First-principles data

PBEsol predicts that tetragonal GdInAl₃ in I4mm (remark: not the ground state) has a lowest zone-centre optic mode frequency (negative when imaginary) of 71.84 1/cm. PBEsol predicts that orthorhombic zinc metaborate (ZnB₂O₄) in Cccm has a lowest zone-centre optic mode frequency (negative when imaginary) of -84.37 1/cm, a relative permittivity ε_r (electronic contribution, averaged over directions) of 3.591 and a directionally averaged long-wavelength refractive index of 1.895. Experiment gives ZnB2O4 (phase not stated) a refractive index of 1.643 (at 589 nm, least principal value). vdW-DF3-opt1 predicts that tetragonal LiBiTi₂O₆ in P4mm has a lowest zone-centre optic mode frequency (negative when imaginary) of 58.88 1/cm. HSE06 predicts that lithium niobate-type magnesium titanate has a lowest zone-centre optic mode frequency (negative when imaginary) of 248.6 1/cm.